First-principles data

compound	system	functional	remark	result
the gas-phase oxygen transfer Rh(acac)(cod) + N2O → RhO(acac)(cod) + N2	acac: acetylacetonate, cod: 1,5-cyclooctadiene	transition-state theory with Eckart tunneling on PBE0-D3(BJ)//ωB97X-D3(BJ)	the same calculation in ωB97M-V missed its lab check on rates; needs a change of spin, so may be far slower; a far lower saddle may exist	log10 of the high-pressure-limit rate constant (cm³ molecule⁻¹ s⁻¹) for the triplet pathway at 100 °C -38.9; log10 of the high-pressure-limit rate constant (cm³ molecule⁻¹ s⁻¹) for the triplet pathway at 200 °C -33.4; log10 of the high-pressure-limit rate constant (cm³ molecule⁻¹ s⁻¹) for the triplet pathway at 300 °C -29.8; log10 of the high-pressure-limit rate constant (cm³ molecule⁻¹ s⁻¹) for the triplet pathway at 400 °C -27.2
the gas-phase protolysis MoOF4 + (CH3)3CNH2 → MoO((CH3)3CNH)F3 + HF	-	transition-state theory with Eckart tunneling on r2SCAN-D4//ωB97X-D3(BJ)	the same calculation in ωB97M-V missed its lab check on rates	log₁₀ of the rate coefficient in cm³ molecule⁻¹ s⁻¹ at 100 °C in the high-pressure limit -18.3; log₁₀ of the rate coefficient in cm³ molecule⁻¹ s⁻¹ at 200 °C in the high-pressure limit -17.7; log₁₀ of the rate coefficient in cm³ molecule⁻¹ s⁻¹ at 300 °C in the high-pressure limit -17.2; log₁₀ of the rate coefficient in cm³ molecule⁻¹ s⁻¹ at 400 °C in the high-pressure limit -16.8